Simulation summary

## Be5Zr (P6/mmm)
r²SCAN results
C33: 279.8 GPa
C44: 170.2 GPa
Voigt-Reuss-Hill Poisson ratio ν_VRH: 0.144
polycrystalline longitudinal sound velocity: 8.942 km/s
transverse sound velocity vt of the polycrystalline aggregate: 5.766 km/s
Debye temperature (elastic): 863.4 K

## Ga4AlSb5 (Cm)
r²SCAN results
computed widest band gap in the vicinity of the Fermi level: 0.671 eV
computed E_LUMO − E_HOMO: 0.671 eV
expt.: Al0.2Ga0.8Sb (alloy, F-43m): band gap 0.94 eV (300 K, cast ingot, p-type 8.6e17 to 2.8e18 cm-3, optical)

## SnGeSi (Ima2), (100) slab, hydrogen-terminated film, 4.1 Å thick
RPBE results
VBM depth below vacuum: 4.9 eV

## Ge2STe (Pm), Sb substituting for Te, under -1% of biaxial strain in the (001) plane (on the ordered crystal's own axes), 1 in 8
GGA-PBE results
computed E_LUMO − E_HOMO: 0.000 eV